{"formula": "N vacancy with added H near the Si₃N₄/Si(001) interface", "case": "3.7 angstroms inside the Si₃N₄ (amorphous) from interface 1", "xc": "HSE06", "remark": "one site in one model; shallow levels aren't counted", "single stable charge state over the full range of EF in the Si gap [e]": 0.00}
{"formula": "amorphous ternary oxide containing indium and zinc in a mole ratio of 5 to 1", "case": "O atom (neighbours In at 2.14 Å (which has 5 O), In at 2.18 Å (6 O), In at 2.18 Å (6 O), In at 2.37 Å (6 O); 3.35 Å from the defect) at an O vacancy (charge +2; the missing O was bonded to 2 In and 1 Zn; nearest metals Zn at 2.1 Å, In at 2.5 Å, In at 2.5 Å, Zn at 2.6 Å and In at 3.4 Å)", "xc": "LAK with a full core hole on r2SCAN geometries", "remark": "such values missed their lab check; a learned potential made the glass", "O K-edge onset energy relative to that of the same atom in the defect-free cell [eV]": -0.06, "O K-edge XANES centroid shift (same atom, with defect minus without) [eV]": -0.21}
{"formula": "a-InGaZnO (In:Ga:Zn = 2:1:3)", "case": "Zn atom (bonded to 4 O; 3.88 Å from the defect) at an O vacancy (charge +2; the missing O was bonded to 1 In, 1 Ga and 2 Zn; nearest metals Zn at 2.1 Å, Zn at 2.3 Å, In at 2.4 Å, Ga at 2.4 Å and Zn at 3.3 Å)", "xc": "HSE06 on r2SCAN geometries", "remark": "such values missed their lab check; a learned potential made the glass", "⁶⁷Zn quadrupole coupling C_Q (eQV_zz/h) [MHz]": -32.7}
{"formula": "m-hafnium oxide", "case": "H–Sc defect pair (Hᵢ–Sc_{Hf}), charge +1, spin 1/2, about C1 symmetry, nucleus: O with 2 Hf at 2.15 to 2.19 Å and 1 Sc at 2.27 Å, with the most spin", "xc": "r2SCAN on HSE06 geometries", "nuclear quadrupole coupling constant of ¹⁷O [MHz]": -11.4, "spin density integrated over the atom's Voronoi cell [electrons]": 0.663}
{"formula": "N vacancy with 2 F atoms added near the interface between HfO₂ and GaN(0001)", "case": "1.5 Å deep in GaN, interface 1, Ga-face (0001) GaN/HfO₂", "xc": "r²SCAN", "remark": "one site in one model; the defect moves or rebonds away from this site; includes a wider rearrangement of the stack; not checked against measurements", "passivation reaction energy Er (products minus reactants) using F₂ molecules as the reference, with the Fermi level halfway between the GaN band edges [eV]": -7.27, "passivation reaction energy (negative if exothermic) from 2 HF, releasing H2 (Fermi level at mid-gap of GaN) [eV]": -1.64}
{"formula": "HfZrO4", "sg": "Pc", "case": "Sc on Hf's site next to a vacancy of O, on the O site with 2 Hf + 2 Zr neighbours at a mean 2.19 Å, net spin 0 μB at charge -1 and 1 μB at charge -2", "xc": "HSE06", "remark": "the pair isn't bound at some charges", "E(1-/2-) - E_VBM [eV]": 5.33, "E_CBM - E(1-/2-) [eV]": 0.29}
{"formula": "cubic ordered Ga₀.₇₅Al₀.₂₅P", "sg": "No. 215", "case": "interstitial K atom, ordered phase of the alloy", "xc": "DD-RSH-CAM", "remark": "the carriers may be the host's own; a lower state may be missing; a further charge may be stable; this method missed its lab check", "sole stable charge state [e]": 1}
{"formula": "the aqueous cleavage of the Si-O bond of Si(OH)3-OH by water (helped by HF)", "case": "3 further explicit waters, etchant at 1 mol/L, an alternative to the lowest path found, associative path", "xc": "r2SCAN-D4/SMD//B3LYP-D4", "remark": "this method missed its lab check", "Gibbs energy of activation at 25 °C taken as the largest increase from the reactants or any preceding minimum [kJ mol⁻¹]": 73.3}
{"formula": "AlH₃(N(CH₃)₃)* → AlH₃* + N(CH₃)₃* on Ir(111) precovered with 6.8 Cl per nm²", "case": "cell cross-section 1.03 nm^2", "xc": "harmonic transition-state theory on rev-vdW-DF2", "remark": "this method missed its lab check on clean surfaces' barriers; an adsorbed state may be short-lived; it may split as it lands; only an estimate, as no saddle converged; may be too fast, as any rise to the separated fragments isn't counted", "lg(k_fwd/s⁻¹) at 200 °C": -5.8, "lg(k_fwd/s⁻¹) at 300 °C": -2.2, "lg(k_fwd/s⁻¹) at 400 °C": 0.3}
{"formula": "wurtzite gallium nitride", "sg": "No. 186", "case": "vacancy–Be defect pair (V_{N}–Be_{Ga}), charge +1, spin 1/2, about C3v symmetry, nucleus: N with 4 Ga at 1.91 to 1.97 Å, 1.91 Å from the atom with the most spin, mean of 3 alike", "xc": "HSE06", "remark": "this charge is never the stable one", "principal component of A(¹⁴N) with the smallest absolute value [MHz]": 5.41, "principal component of A(¹⁴N) with the second-largest magnitude [MHz]": 5.50, "¹⁴N HFC tensor principal value of greatest magnitude [MHz]": 11.4, "core contribution to A_iso(¹⁴N) [MHz]": -1.82}
{"formula": "amorphous In-Ga-Zn oxide (In:Ga:Zn = 1:2:1)", "case": "Zn atom (bonded to 3 O; to 4 O without the defect; 2.33 Å from the defect) at an O vacancy (charge +2; the missing O was bonded to 2 Ga and 1 Zn; nearest metals Ga at 1.9 Å, Zn at 2.3 Å, Ga at 2.6 Å, Zn at 3.2 Å and Zn at 3.2 Å)", "xc": "r²SCAN", "remark": "not checked against measurements; a learned potential made the glass; without the cell's charged background, about 0.2 eV higher per unit of positive charge; with the core hole its sign may differ", "Zn 1s BE shift (initial state only) vs. mean Zn BE of the defect-free film [eV]": 0.67, "initial-state ΔBE(Zn 1s) vs. the same atom without the defect [eV]": 0.66}
{"formula": "2-atom Bi cluster on Ru(0001) covered by a full monolayer of H in fcc hollow sites", "case": "best structure from the search, no reaction with the substrate", "xc": "RPBE", "remark": "the same calculation in r2SCAN+rVV10 missed its lab check", "E_bind per atom, free-atom reference (positive = stable) [eV]": 2.21}